Computed values

HSE06 hybrid DFT predicts that half-Heusler ZnLiP has a calculated band gap of 1.87 eV. Experimentally, it has a band gap of 2.04 eV (direct).
HSE06 hybrid DFT gives LuLiCs2Cl6 [Fm-3m] a calculated band gap of 6.77 eV.